First-principles data

When the third transition state in the aqueous oxidation of the Si-Ge bond of SiH(OH)2-GeH3 (a cluster model of SiGe) by H2O2 with F⁻ (3 further explicit waters, etchant at 1 mol/L, its parts already together, multistep oxidation; at this point: Ge-O forms, O-O breaks and 2 H transfers) is calculated with B3LYP-D4/C-PCM, the d(Si–Ge) for the bond to the leaving group is 4.282 Å and the magnitude of the unstable-mode frequency is 487 cm⁻¹.
We ran B3LYP-D4/C-PCM on the intermediate of Si-Ge bond oxidation by HO2⁻ in water, computed on the SiH2(GeH3)-GeH3 cluster model of SiGe (2 further explicit waters, etchant at 1 mol/L, multistep oxidation; at this point: adduct) and found that its d(Si–Ge) for the bond to the leaving group is 2.580 Å, its silicon–oxygen distance in the new bond is 1.851 Å and its angle θ between the newly formed bond and the bond to the leaving group (LG) is 177 degrees.
When the initial intermediate of water attack on the Si-Ge bond in Si(OH)2F-GeH3, a cluster model for SiGe, in aqueous solution (3 further explicit waters, in pure water, associative path; at this point: adduct) is calculated with B3LYP-D4/C-PCM, the d(Si–Ge) for the bond to the leaving group is 2.403 Å.
We ran B3LYP-D4/C-PCM on the second reaction intermediate of aqueous-phase cleavage of SiH2F-GeH3, a SiGe cluster model, at the Si-Ge bond by the F⁻ anion (3 further explicit waters, etchant at 1 mol/L, associative path; at this point: with the bond broken and a new group on the center) and found that its d(Si–Ge) for the bond to the leaving group is 3.885 Å.